compound; case; functional; remark; result
the reaction MoF2* → MoF* + F* on Mo/Si-terminated tetragonal MoSi2(110); -; rev-vdW-DF2; this method puts whole depositions too far uphill; ΔE_rxn (species adsorbed separately) 0.30 eV
dissociation of adsorbed Zr(CH2)(CH3) into adsorbed Zr(CH3) and CH2 on the Al-terminated (110) surface of D0₂₃ ZrAl3; -; rev-vdW-DF2; this method puts whole depositions too far uphill; ΔE_rxn (species adsorbed separately) 0.21 eV
fluorinated wurtzite ZnO(10-10), with 11.9 F per nm²; ligand transfer F* + ZrCl4 → Cl* + ZrFCl3, which hands Cl to a top Zn atom (originally bonded to 4 F and 1 O), 1.34 nm² cell; rev-vdW-DF2//r2SCAN+rVV10; "not checked against measurements; the surface is metastable, as it has a lower form"; "reaction energy at infinite separation of both reactants and products -0.76 eV; reaction energy to the adsorbed products, referenced to the separated reactants, excluding desorption -1.87 eV; product desorption energy 1.11 eV"
reaction Ir(C2H4)2(Cp)* → Ir(C2H4)(Cp)* + C2H4* on Ir(100); -; optB88-vdW//rev-vdW-DF2; "this method puts whole depositions too far uphill; an adsorbate's ring lies on the surface, and has nearly left its metal"; ΔE_rxn (species adsorbed separately) -3.60 eV
decomposition of chemisorbed or physisorbed CHCC to surface-bound CCC and H on Al/Ru-terminated RuAl(110); -; RPBE//rev-vdW-DF2; not checked against measurements; ΔE_rxn (species adsorbed separately) 0.24 eV
CH2-bridged OSG (SiCOH) with CH2 at 25% of the bridging sites (modeled as Si32C16O48H32); reaction Si-C + HBr → Si-Br + H-C of one molecule with one Si-C bond, one representative site, d(Si–C) = 1.85 Å, attacked Si bound to 2 O + 2 C, leaving C to 2 H + 2 Si, ∠Si–C–X = 109°, 109°, 110°; r2SCAN on r2SCAN+rVV10 geometries; "the same calculation in r2SCAN+rVV10 missed its lab check on reaction energies; the glass is a bond-switching model"; net reaction energy E_rxn (reference: molecule in vacuum and empty glass matrix, negative values favorable) 0.72 eV
reaction AlH(CH3)2* → AlH(CH3)* + CH3* on Al/Sc-terminated Al3Sc(111) precovered with 2.5 (MeCp) per nm²; surface cell area 2.03 nm²; RPBE//rev-vdW-DF2; "this method puts whole depositions too far uphill; the surface itself rearranges; the layer rearranges into a higher form than its reference, and a lower one may exist; may include a further rebuilding of the surface"; ΔE_rxn (species adsorbed separately) -0.07 eV
step CH3OH* → CH2OH* + H* on DMBD-precovered Ru(0001) (1.3 DMBD/nm²); 1.59 nm² cell, dmbd: 2,3-dimethylbutadiene; r2SCAN+rVV10//rev-vdW-DF2; not checked against measurements; ΔE_rxn (species adsorbed separately) -0.26 eV